Calculated properties

* Ta-substituted BaZrO<sub>3</sub> perovskite (2 Ta replacing Zr, 1 Ba vacancy, 8-f.u. cell), lowest-energy configuration found, zero stress, space group R-3m, pseudocubic axes with a ≤ b ≤ c: DFT (PBEsol) (remark: not checked against measurements) lattice parameter along the a axis 4.138 angstrom, cell parameter along the b axis 4.138 angstrom, length of lattice vector c 4.138 angstrom, V<sub>f</sub>.u. 70.85 Å^3, mean metal–anion–metal bridging angle between octahedra 174.8 degrees, greatest deviation of any interaxial angle from 90° 0.2 degrees
* HfZrO4 [Pc], F on O's site next to La on Zr's site, polar orthorhombic phase, Hf and Zr in alternate (001) planes, charge -1, spin 1/2, on the O site with 1 Hf and 2 Zr at a mean 2.11 Å, about C1 symmetry, nucleus: Hf with 7 O at 2.06 to 2.23 Å, 3.38 Å from the atom with the most spin: PBEsol on HSE06 geometries (remark: hardly checked against measurements for such a metal; this charge is never the stable one; the isotropic part lacks core polarization) ¹⁷⁷Hf isotropic hyperfine parameter a<sub>iso</sub> 24.4 MHz, axial part (A∥ − A<sub>iso</sub>)/2 of the ¹⁷⁷Hf hyperfine tensor -1.01 MHz
* the reaction Ni(EtCp)2* → Ni(EtCp)* + (EtCp)* on Ni/Si-terminated NiSi(010) (axes b < a < c): r2SCAN+rVV10//rev-vdW-DF2 (remark: the same calculation in rev-vdW-DF2 missed its lab check; DFT didn't follow the whole path) activation energy from the adsorbed reactant 1.38 eV, energy of the activated complex relative to the reactant in the gas phase -0.99 eV
* wurtzite AlN [No. 186], complex of a zinc dopant on an aluminum site and a gallium dopant on an aluminum site, charge +1, spin 1, about Cs symmetry, nucleus: N with 3 Al at 1.91 Å and 1 Zn at 2.15 Å, with the most spin: hybrid DFT (HSE06) local p-channel spin population (PAW-sphere projection) 0.385 electrons
* 4H-SiC [P63mc], Mg on Si's site next to Si on C's site, 4H polytype, charge -1, spin 1/2, on the quasi-cubic site of C and the quasi-cubic site of Si, about C3v symmetry, nucleus: Mg with 4 C at 2.03 to 2.41 Å and 4 Si at 2.40 to 2.64 Å, part of the defect, 2.4 Å from the atom with the most spin: hybrid DFT (HSE06) ²⁵Mg NQCC 20.5 MHz, quadrupole asymmetry parameter 0.00, net spin within the atom's Voronoi cell 0.082 electrons, atomic s spin population ρ<sub>s</sub> (PAW sphere) -0.001 electrons, local p-channel spin population (PAW-sphere projection) 0.013 electrons, integrated d spin density inside the atomic PAW sphere 0.012 electrons
* α-quartz SiO<sub>2</sub> [No. 154], complex of a germanium dopant on a silicon site and a carbon dopant on a silicon site, M<sub>tot</sub> = 0 μ_B at q = 0, M<sub>tot</sub> = 1 μ_B at q = -1: DD-r2SCAN (remark: one charge is never the lowest (negative U); from an extrapolated curve; such values missed their lab check) energy released on relaxing charge state -1 from the equilibrium geometry of charge state 0 to its own 3.00 eV
* one Ta adatom at the triangular-microfaceted B step of the Pt(111) surface: transition-state theory on RPBE with PBEsol's prefactor (remark: the same calculation in r2SCAN+rVV10 missed its lab check on barriers; the adatom is metastable, as it's lower once it enters or rearranges the surface; the program warned about an electronic state; the prefactor is assumed, and may be tenfold off) step-down rate per path via exchange with a step-edge atom at 25 °C 1.1e+11 s⁻¹
* transition state 2 in the aqueous-phase scission of the Y-O bond of Y(OH)<sub>2</sub>(H<sub>2</sub>O)-OY(OH)<sub>2</sub>(H<sub>2</sub>O), a cluster model of Y<sub>2</sub>O<sub>3</sub>, by intact-O-O H<sub>2</sub>O<sub>2</sub>, 3 further explicit waters, etchant at 1 mol/L, a path on which the metal first binds the new group; at this point: Y-O breaks: B3LYP-D4/C-PCM Y-O bond distance (bond to the leaving group) 3.137 angstrom, absolute value of the imaginary frequency 64 1/cm